Computed values

Calculations on a free-standing cubic (P-43m) HfO$_{2}$(111) slab with 5 cation layers (at +3% biaxial strain, bare, held to its symmetry) with LDA on r2SCAN+rVV10 geometries (remark: not checked against measurements) yield an energy of the equally strained crystal that it was cut from relative to the bulk monoclinic (P21/c) phase without strain of 205.1 meV per cation.